Q: What does SevenNet-0 (machine-learned potential) give for Sn2AsSe (space group R-3m) (on the lattice of Sn2AsTe)?
A: The lowest ω_opt(Γ) (< 0 if imaginary) is -88.27 cm^-1.